DFT results

When wurtzite Al0.67Sc0.33N with Mg on 8.33% of the cation sites and O on 8.33% of the anion sites (stress-free, one quasi-random Al28Sc16Mg4N44O4 cell, single domain) is calculated with PBEsol (remark: the same calculation in r2SCAN+rVV10 missed its lab check), the d33 piezoelectric coefficient is 46.7 pm/V, the d31 piezoelectric coefficient is -16.2 pm/V, the d15 piezoelectric coefficient is -2.3 pm/V and the effective piezoelectric coefficient d33,f of a clamped film along c is 19.81 pm/V.